First-principles data

r²SCAN+D3(BJ) predicts that an atomically thin sheet of orthorhombic ordered Sb2S1.5Se1.5 (Pmn21) (1L) has a nearest-neighbor distance averaged over all atoms of 2.557 Å, an out-of-plane distance between the outermost atoms of 6.891 Å, a lattice parameter a of 3.871 Å and a cell length b of 9.372 Å.

optB88-vdW gives trigonal platinum diantimonide(10-10) (P-3m1) (13.8 Å thin film) (remark: doubtful: it includes the strain energy of another functional's geometry) a surface energy per unit area of 0.77 J/m².

HSE predicts that Bi2IBr (C2/m) (remark: doubtful: it includes the strain energy of another functional's geometry) has an energy relative to the composition-weighted average of BiI and BiBr in their C2/m forms of -2.443 meV/atom.

PBE+D3(BJ) gives a sheet of Pt2SSe2Te (P3m1) (1 layer) (remark: doubtful) an E_vac − E_VBM of 5.05 eV.

GGA-PBE predicts that the (100) surface of YTaO4 (I-4m2) (4.0 Å film) has a surface energy per unit area of 0.55 J/m².

r²SCAN gives rhombohedral ordered Mg0.5Zn0.5O (R-3m) an atomic volume of 9.5 Å³/atom.

GGA-PBE gives a Mg_Si (q = 0) center in tetragonal ordered Mg2Si0.5Ge0.5 (P4/mmm) (relative to the pure elements, supercell of 24 atoms) (remark: doubtful) an E_form of 2.26 eV.

GGA-PBE predicts that tetragonal indium monobismuthide(001) (P4/nmm) (5.0 Å thin film) has a nearest-neighbor distance averaged over all atoms of 3.116 Å, a vertical distance between the film's topmost and bottommost nuclei of 3.749 Å and a shortest interatomic distance of 3.116 Å.

GGA-PBE predicts that a V_F (q = 0) center (site 2 of 4) in hexagonal NaSb3F10 (P63) (simulation box of 28 atoms) has a cell spin magnetic moment of 1 μB.

GGA-PBEsol predicts that the (11-20) surface of VSiC2 (P3m1) (7.8 Å film) has a nearest-neighbor distance averaged over all atoms of 1.854 Å, a vertical distance between the film's topmost and bottommost nuclei of 6.418 Å and a shortest interatomic distance of 1.790 Å.

MACE-MPA-0 (machine-learned potential) gives tetragonal ordered Sn0.5Ge2.5N4 (I-4) an atomic volume of 12.4 Å³/atom.

LDA predicts that a V_O (q = 0) center (site 2 of 2) in diboron trioxide-I (simulation box of 45 atoms) has a computed max. energy gap near EF of 4.918 eV and a computed electronic gap between occupied and empty levels of 4.918 eV. As measured, undoped B2O3 (α, hexagonal, P3121) has a band gap of 9.0 eV.

r²SCAN predicts that tetragonal ordered Mg0.5Zn0.5F2 (I41md) has a crystallographic density Dx of 4.097 g/cm³, a nearest-neighbor distance averaged over all atoms of 1.994 Å, a lattice parameter a of 6.594 Å, a unit cell dimension c of 6.177 Å, an average bond length from Mg to its 6 closest atoms of 1.993 Å and an average bond length from Zn to its 6 closest atoms of 2.030 Å.

r²SCAN gives a Sb_Nb center in trigonal Nb2TaC3 (P-3m1) (1 out of 8) (remark: doubtful: it includes the strain energy of another functional's geometry) an energy of substitution of 5.89 eV.

GGA-PBE predicts that a sheet of FeNiS2 has a computed E_gap of 0.00 eV.

LDA (VWN)+U gives an atomically thin sheet of trigonal cobaltous chloride (P-3m1) (3 monolayers) a maximum site-projected spin moment of 2.664 μB.